Formula; Case; Theory; Remark; d_SAM (top uncoated-surface atom to top adsorbate atom, excl. H) [Å]
hydroxylated m-HfO₂(-111) with 2.3 μ1-OH and 2.3 bridging OH per nm²; ordered monolayer of the silanetriol C4H12O3Si (O-H* + R-Si(OH)3 → O-Si(OH)2R* + H2O, R = butyl), 4.58 molecules per nm², 2 per cell; rev-vdW-DF2; "this kind of calculation missed its lab check; the silanes aren't cross-linked"; 6.1